First-principles data

Calculations on YAlN2 (P4/mmm) with hybrid DFT (HSE06) yield a density of 5.007 g/cm3, an average nearest-neighbor distance ⟨d_NN⟩ of 2.272 Å, an Y–neighbour distance averaged over the 6 closest atoms of 2.285 Å and an Al–neighbour distance averaged over the 6 closest atoms of 2.285 Å.

Calculations on In4AgAu7Bi2Sb2 (Cm) with DFT (r2SCAN) yield a density of 12.02 g/cm3, an average nearest-neighbor distance ⟨d_NN⟩ of 2.846 Å, a lattice parameter a of 10.84 Å, a cell length b of 4.002 Å, a lattice constant c of 16.61 Å and a cell angle beta (conventional cell) of 90.12 deg.

Calculations on K2PdSSe (#8) with DFT (r2SCAN) yield a density of 3.825 g/cm3, an average nearest-neighbor distance ⟨d_NN⟩ of 2.764 Å, a lattice parameter a of 13.26 Å, a cell length b of 9.534 Å, a lattice constant c of 8.174 Å and a cell angle beta (conventional cell) of 96.53 deg.

Calculations on Na2ScSbS4 (P2/m) with DFT-PBEsol yield a density of 3.362 g/cm3, an average nearest-neighbor distance ⟨d_NN⟩ of 2.682 Å, a lattice parameter a of 6.712 Å, a cell length b of 3.823 Å, a lattice constant c of 6.916 Å and a cell angle beta (conventional cell) of 108.4 deg.

With DFT (r2SCAN), we obtain for FeIn3 (P42/mnm) a density of 7.966 g/cm3, an average nearest-neighbor distance ⟨d_NN⟩ of 2.607 Å, a lattice parameter a of 6.825 Å, a lattice constant c of 7.165 Å and a Fe–neighbour distance averaged over the 9 closest atoms of 2.695 Å.

With DFT (r2SCAN), we obtain for Hf3ZrCo4Zn2 (#5) a density of 10.81 g/cm3, an average nearest-neighbor distance ⟨d_NN⟩ of 2.447 Å, a lattice parameter a of 6.556 Å, a cell length b of 7.330 Å, a lattice constant c of 6.554 Å and a cell angle beta (conventional cell) of 104.3 deg.

Calculations on ScCoPt2 (P4/mmm) with DFT-PBEsol yield a density of 14.13 g/cm3, an average nearest-neighbor distance ⟨d_NN⟩ of 2.729 Å and a Co–neighbour distance averaged over the 12 closest atoms of 2.738 Å.

Calculations on Sr4Hf2Ti2O11 (#6) with DFT (r2SCAN) yield a density of 6.347 g/cm3, an average nearest-neighbor distance ⟨d_NN⟩ of 2.100 Å, a lattice parameter a of 5.679 Å, a cell length b of 5.662 Å, a lattice constant c of 7.968 Å and a cell angle beta (conventional cell) of 90.28 deg.

Calculations on FeCoPd4Ni10 (C2/m) with DFT (r2SCAN) yield a density of 9.768 g/cm3, an average nearest-neighbor distance ⟨d_NN⟩ of 2.467 Å, a lattice parameter a of 5.593 Å, a cell length b of 15.02 Å, a lattice constant c of 5.146 Å and a cell angle beta (conventional cell) of 117.6 deg.

Calculations on zirconia (#62) with DFT (r2SCAN) yield a density of 4.742 g/cm3, an average nearest-neighbor distance ⟨d_NN⟩ of 2.087 Å, a lattice parameter a of 10.17 Å, a cell length b of 3.283 Å, a lattice constant c of 5.171 Å and a Zr–neighbour distance averaged over the 6 closest atoms of 2.109 Å. As measured, ZrO2 (monoclinic, P21/c) has a density of 5.7 g/cm³.

Calculations on ZnCd2Hg4STe6 (#8) with hybrid DFT (HSE06) yield a density of 6.814 g/cm3, an average nearest-neighbor distance ⟨d_NN⟩ of 2.714 Å, a lattice parameter a of 15.05 Å, a cell length b of 4.533 Å, a lattice constant c of 13.58 Å and a cell angle beta (conventional cell) of 95.70 deg.

Calculations on CoCu3Sn6 (#156) with DFT (r2SCAN) yield a density of 8.001 g/cm3, an average nearest-neighbor distance ⟨d_NN⟩ of 2.610 Å, a lattice parameter a of 4.284 Å, a lattice constant c of 12.56 Å, a Cu–neighbour distance averaged over the 8 closest atoms of 2.725 Å and a Co–neighbour distance averaged over the 8 closest atoms of 2.633 Å.

Calculations on CaMgNi3O8 (Cm) with hybrid DFT (HSE06) yield a density of 4.564 g/cm3, an average nearest-neighbor distance ⟨d_NN⟩ of 1.880 Å, a lattice parameter a of 10.39 Å, a cell length b of 5.666 Å, a lattice constant c of 4.809 Å and a cell angle beta (conventional cell) of 108.6 deg.

With DFT-PBEsol, we obtain for LiZnCdGaSe4 (#82) a density of 4.906 g/cm3, an average nearest-neighbor distance ⟨d_NN⟩ of 2.466 Å, a lattice parameter a of 5.868 Å, a lattice constant c of 11.21 Å, a Zn–neighbour distance averaged over the 4 closest atoms of 2.443 Å and a Cd–neighbour distance averaged over the 4 closest atoms of 2.625 Å.

Calculations on HgSiO3 (#167) with hybrid DFT (HSE06) yield a density of 9.664 g/cm3, an average nearest-neighbor distance ⟨d_NN⟩ of 1.919 Å, a lattice parameter a of 5.106 Å, a lattice constant c of 12.63 Å and a Si–neighbour distance averaged over the 6 closest atoms of 1.836 Å.

Calculations on NaRuO3 (#12) with DFT (r2SCAN) yield a density of 4.842 g/cm3, an average nearest-neighbor distance ⟨d_NN⟩ of 2.009 Å, a lattice parameter a of 5.101 Å, a cell length b of 8.598 Å, a lattice constant c of 5.519 Å and a cell angle beta (conventional cell) of 102.8 deg.

Calculations on ordered TaTe2.5Se1.5 (#6) with DFT (r2SCAN) yield a density of 7.459 g/cm3, an average nearest-neighbor distance ⟨d_NN⟩ of 2.767 Å, a lattice parameter a of 6.320 Å, a cell length b of 6.731 Å, a lattice constant c of 6.475 Å and a cell angle beta (conventional cell) of 91.25 deg.

With hybrid DFT (HSE06), we obtain for Cd3MgZn2Se5Te (Cm) a density of 5.106 g/cm3, an average nearest-neighbor distance ⟨d_NN⟩ of 2.550 Å, a lattice parameter a of 14.16 Å, a cell length b of 4.269 Å, a lattice constant c of 12.07 Å and a cell angle beta (conventional cell) of 115.3 deg.

With DFT (r2SCAN), we obtain for Al3GaTi2O10 (#8) a density of 4.052 g/cm3, an average nearest-neighbor distance ⟨d_NN⟩ of 1.861 Å, a lattice parameter a of 9.468 Å, a cell length b of 3.608 Å, a lattice constant c of 9.751 Å and a cell angle beta (conventional cell) of 90.49 deg.

Calculations on BaMo2O6 (#162) with DFT (r2SCAN) yield a density of 5.117 g/cm3, an average nearest-neighbor distance ⟨d_NN⟩ of 2.049 Å, a lattice parameter a of 5.359 Å, a lattice constant c of 5.549 Å and a Mo–neighbour distance averaged over the 6 closest atoms of 1.965 Å.

Calculations on Ca4Mg3CoS8 (#42) with DFT (r2SCAN) yield a density of 2.696 g/cm3, an average nearest-neighbor distance ⟨d_NN⟩ of 2.497 Å, a lattice parameter a of 7.666 Å, a cell length b of 9.746 Å, a lattice constant c of 18.09 Å and a Mg–neighbour distance averaged over the 5 closest atoms of 2.470 Å.

With hybrid DFT (HSE06), we obtain for Ca3PBrCl2 (P4/mmm) a density of 2.618 g/cm3, an average nearest-neighbor distance ⟨d_NN⟩ of 2.848 Å, a lattice parameter a of 5.810 Å, a lattice constant c of 5.676 Å, a Br–neighbour distance averaged over the 4 closest atoms of 2.905 Å and a Cl–neighbour distance averaged over the 4 closest atoms of 2.872 Å.

With DFT (r2SCAN), we obtain for Zr3Si2 (P4/mbm) a density of 5.850 g/cm3, an average nearest-neighbor distance ⟨d_NN⟩ of 2.650 Å, a lattice parameter a of 7.104 Å, a lattice constant c of 3.710 Å and a Zr–neighbour distance averaged over the 4 closest atoms of 2.805 Å. In experiments on it, the density is 5.86 g/cm³ (D5_a tetragonal) and a = 7.082 Å (U3Si2 type).

Calculations on Sn4PbSe5S (#12) with DFT (r2SCAN) yield a density of 6.078 g/cm3, an average nearest-neighbor distance ⟨d_NN⟩ of 2.846 Å, a lattice parameter a of 13.23 Å, a cell length b of 5.850 Å, a lattice constant c of 8.250 Å and a cell angle beta (conventional cell) of 108.4 deg.

Calculations on ZnAlGaSe2S2 (#16) with DFT-PBEsol yield a density of 4.193 g/cm3, an average nearest-neighbor distance ⟨d_NN⟩ of 2.345 Å, a lattice parameter a of 5.286 Å, a cell length b of 5.292 Å, a lattice constant c of 10.88 Å and a Ga–neighbour distance averaged over the 4 closest atoms of 2.360 Å.

Calculations on InGa2TeSSe (#8) with r2SCAN+D3(BJ) yield a density of 4.947 g/cm3, an average nearest-neighbor distance ⟨d_NN⟩ of 2.469 Å, a lattice parameter a of 17.16 Å, a cell length b of 3.904 Å, a lattice constant c of 10.32 Å and a cell angle beta (conventional cell) of 106.9 deg.

Calculations on In3Se2S2 (#74) with DFT (r2SCAN) yield a density of 5.228 g/cm3, an average nearest-neighbor distance ⟨d_NN⟩ of 2.638 Å, a lattice parameter a of 7.955 Å, a cell length b of 8.260 Å, a lattice constant c of 10.95 Å and a S–neighbour distance averaged over the 4 closest atoms of 2.652 Å.

With DFT-PBEsol, we obtain for Ge2BiSbTe6 (#8) a density of 7.010 g/cm3, an average nearest-neighbor distance ⟨d_NN⟩ of 2.963 Å, a lattice parameter a of 23.33 Å, a cell length b of 4.158 Å, a lattice constant c of 6.064 Å and a cell angle beta (conventional cell) of 90.20 deg.

Calculations on Ta2MoZn2 (#127) with DFT (r2SCAN) (remark: doubtful) yield a density of 12.43 g/cm3 and an average nearest-neighbor distance ⟨d_NN⟩ of 2.496 Å.

With DFT (r2SCAN), we obtain for Sc4Bi4TeSe3 (#107) a density of 7.426 g/cm3, an average nearest-neighbor distance ⟨d_NN⟩ of 2.832 Å, a lattice parameter a of 5.989 Å, a lattice constant c of 17.21 Å, a Te–neighbour distance averaged over the 5 closest atoms of 3.023 Å and a Se–neighbour distance averaged over the 5 closest atoms of 2.993 Å.

Calculations on MgAs2P2 (#14) with hybrid DFT (HSE06) yield a density of 3.649 g/cm3, an average nearest-neighbor distance ⟨d_NN⟩ of 2.352 Å, a lattice parameter a of 5.290 Å, a cell length b of 5.274 Å, a lattice constant c of 7.781 Å and a cell angle beta (conventional cell) of 98.19 deg.

With DFT (r2SCAN), we obtain for Y5GaGe3 (#8) a density of 5.629 g/cm3, an average nearest-neighbor distance ⟨d_NN⟩ of 2.828 Å, a lattice parameter a of 10.90 Å, a cell length b of 4.314 Å, a lattice constant c of 9.889 Å and a cell angle beta (conventional cell) of 111.8 deg.